Calculated properties

MgLaPd [P-62m]
functional: r2SCAN
cell length a: 7.757 Å
unit cell dimension c: 4.153 Å
density: 6.207 g/cm³
nearest-neighbor distance averaged over all atoms: 2.941 Å
closest atom–atom distance: 2.752 Å
lab value: a = 7.718 Å (ZrNiAl type)

6H-BaRuO<sub>3</sub> [P6<sub>3</sub>/mmc], gold on the ruthenium site (Au<sub>Ru</sub>) (site 2 of 2), 1 in 6
functional: r2SCAN
cell length a: 5.723 Å
unit cell dimension c: 14.46 Å
⟨d⟩ from the doped site to its 6 NNs: 2.279 Å
relative change in mean atomic volume: 3.913 %

ZnWF<sub>6</sub> [R-3]
functional: r2SCAN
cell length a: 5.010 Å
unit cell dimension c: 14.23 Å

Mg<sub>3</sub>Pt<sub>12</sub>Au [P4/mmm], lithium on the magnesium site (Li<sub>Mg</sub>) (site 1 of 2), 1 in 6
functional: r2SCAN
cell length a: 3.938 Å
unit cell dimension c: 15.71 Å
⟨d⟩ from the doped site to its 12 NNs: 2.755 Å
relative change in mean atomic volume: -0.649 %

MgPbSn<sub>2</sub>Te<sub>4</sub> [P2/m], bismuth on the lead site (Bi<sub>Pb</sub>), 1 in 4
functional: r2SCAN
cell length a: 7.737 Å
b: 4.471 Å
unit cell dimension c: 7.791 Å
⟨d⟩ from the doped site to its 6 NNs: 3.177 Å
relative change in mean atomic volume: -0.218 %

purple gold (AuAl<sub>2</sub>), tin on the gold site (Sn<sub>Au</sub>), 7.69% Sn
functional: r2SCAN
cell length a: 6.039 Å
⟨d⟩ from the doped site to its 8 NNs: 2.790 Å
relative change in mean atomic volume: 1.429 %

Rb4TeSSe4 [No. 8]
functional: HSE06
cell length a: 11.14 Å
b: 7.932 Å
unit cell dimension c: 8.130 Å
density: 3.780 g/cm³
nearest-neighbor distance averaged over all atoms: 2.807 Å
cell angle beta (conventional cell): 91.87 degrees

SrRh<sub>2</sub>Ga<sub>2</sub> [P4/nmm]
functional: r2SCAN
cell length a: 4.369 Å
unit cell dimension c: 9.948 Å
density: 7.571 g/cm³
nearest-neighbor distance averaged over all atoms: 2.643 Å
closest atom–atom distance: 2.492 Å